First-principles data

| formula | system | method | remark | adsorbate binding energy Eb (more negative = stronger binding) [eV] |
|---|---|---|---|---|
| HfCl4 adsorbate on a fluorinated m-ZrO2(-111) slab, 18.0 F atoms/nm² | coverage 0.75 × 10¹⁴ cm⁻², molecular state | r²SCAN+rVV10 | not checked against measurements; the surface is metastable, as it has a lower form; a bond of the surface opens | -0.86 |